Calculations on 1L-In$_2$S$_3$ (α-In$_2$Se$_3$ type) (at -2% biaxial strain, in a form with sixfold metals and the middle anion moved along a lattice vector, on the polar form's lattice) with r2SCAN+rVV10 (remark: not checked against measurements) yield a relative energy (polar phase set to zero) of -84.82 meV per 5-atom cell. Calculations on 1L-Ga$_2$S$_3$ (α-In$_2$Se$_3$ type) (at -1% biaxial strain, in a form with sixfold metals and the middle anion moved along a lattice vector, on the polar form's lattice) with r2SCAN+rVV10 (remark: not checked against measurements) yield a relative energy (polar phase set to zero) of 109.86 meV per 5-atom cell.